orthorhombic Ca3Ga2Si2 (space group Immm)
functional: DFT (r2SCAN)
elastic constant (C11): 148 GPa
elastic constant (C12): 18.9 GPa
elastic constant (C13): 27.1 GPa
elastic constant (C22): 93.5 GPa
elastic constant (C23): 24.8 GPa
elastic constant (C33): 124 GPa

Y4Zr3O12 (space group P-1)
functional: DFT (r2SCAN)
elastic constant (C44): 89.3 GPa
elastic constant (C55): 86.0 GPa
elastic constant (C66): 90.5 GPa
elastic constant (C14): -8.5 GPa
elastic constant (C15): 4.1 GPa
elastic constant (C16): -0.4 GPa

cubic AgCr2Te4 (space group Fd-3m)
functional: r²SCAN+rVV10
elastic constant (C11): 74.7 GPa
elastic constant (C12): 51.3 GPa
elastic constant (C44): 12.8 GPa

C12H32N2O20P4Sn6 (space group P-1)
functional: r²SCAN+rVV10
elastic constant (C24): 15.1 GPa
elastic constant (C25): 6.8 GPa
elastic constant (C26): 11.2 GPa
elastic constant (C34): 3.9 GPa
elastic constant (C35): 0.4 GPa
elastic constant (C36): 3.1 GPa

Pd2Pt2In (space group C2/c)
functional: DFT (r2SCAN)
elastic constant (C11): 274 GPa
elastic constant (C12): 149 GPa
elastic constant (C13): 143 GPa
elastic constant (C22): 279 GPa
elastic constant (C23): 166 GPa
elastic constant (C33): 276 GPa

La8Ir3Pt2 (space group P-1)
functional: DFT (r2SCAN)
elastic constant (C45): 0.5 GPa
elastic constant (C46): -2.4 GPa
elastic constant (C56): -1.2 GPa

Sc3As2S (space group P-3m1)
functional: DFT (r2SCAN)
elastic constant (C11): 175 GPa
elastic constant (C12): 46.6 GPa
elastic constant (C13): 58.9 GPa
elastic constant (C33): 163 GPa
elastic constant (C44): 77.6 GPa
elastic constant (C14): 16.6 GPa

tetragonal As2CdMgRb2 (space group P-4m2)
functional: r²SCAN+rVV10
elastic constant (C11): 67.4 GPa
elastic constant (C12): 10.6 GPa
elastic constant (C13): 16.6 GPa
elastic constant (C33): 42.2 GPa
elastic constant (C44): 10.6 GPa
elastic constant (C66): 26.5 GPa

La3Cu2In9 (space group Immm)
functional: DFT (r2SCAN)
elastic constant (C44): 34.2 GPa
elastic constant (C55): 40.2 GPa
elastic constant (C66): 33.9 GPa

Y3Zn2Ga4 (space group C2/m)
functional: DFT (r2SCAN)
elastic constant (C44): 68.9 GPa
elastic constant (C55): 39.6 GPa
elastic constant (C66): 72.7 GPa
elastic constant (C15): -22.2 GPa
elastic constant (C25): 8.9 GPa
elastic constant (C35): -24.7 GPa

orthorhombic AuCaPdSr (space group Amm2)
functional: DFT (r2SCAN)
elastic constant (C11): 74.2 GPa
elastic constant (C12): 39.2 GPa
elastic constant (C13): 42.0 GPa
elastic constant (C22): 64.7 GPa
elastic constant (C23): 29.2 GPa
elastic constant (C33): 76.7 GPa

cubic AuNb6Ru (space group Pm-3)
functional: DFT (r2SCAN)
elastic constant (C11): 387 GPa
elastic constant (C12): 119 GPa
elastic constant (C44): 65.4 GPa

orthorhombic AlK2NaP2 (space group Ibam)
functional: r²SCAN+rVV10
elastic constant (C11): 51.4 GPa
elastic constant (C12): 18.0 GPa
elastic constant (C13): 10.8 GPa
elastic constant (C22): 50.7 GPa
elastic constant (C23): 19.5 GPa
elastic constant (C33): 72.4 GPa

orthorhombic Al3Fe3V2 (space group Immm)
functional: DFT (r2SCAN)
elastic constant (C11): 198 GPa
elastic constant (C12): 47.2 GPa
elastic constant (C13): 109 GPa
elastic constant (C22): 274 GPa
elastic constant (C23): 24.8 GPa
elastic constant (C33): 291 GPa

orthorhombic Bi2MoO8Sb (space group Cmmm)
functional: r²SCAN+U
elastic constant (C11): 331 GPa
elastic constant (C12): 27.7 GPa
elastic constant (C13): 148 GPa
elastic constant (C22): 284 GPa
elastic constant (C23): 71.2 GPa
elastic constant (C33): 319 GPa

SrMg5In7 (space group Imm2)
functional: DFT (r2SCAN)
elastic constant (C44): 18.4 GPa
elastic constant (C55): 20.5 GPa
elastic constant (C66): 17.9 GPa